Calculations on the reaction Ru(CH3)(CO)2* → Ru(CO)2* + CH3* on Ru(0001) with rev-vdW-DF2 (remark: this method puts whole depositions too far uphill) yield a ΔE of reaction with adsorbates at infinite separation of -0.40 eV. With r2SCAN+rVV10, we obtain for the reaction Mo(NtBu)2(NMe2)2 → Mo(NtBu)2(NMe2)* + NMe2* (Mo(NtBu)2(NMe2)2 = bis(tert-butylimido)bis(dimethylamido)molybdenum) at a full inhibitor layer of ethanol (bound by EtOH → C2H5O* + ½ H2; 5.9 per nm²) on bare (110) face of molybdenum (surface cell area 1.54 nm²) (remark: not checked against measurements; a product has no bond to the surface, and might desorb; the inhibitors move aside, over an unknown barrier) a ΔE, separated reactants → adsorbed products of 0.68 eV.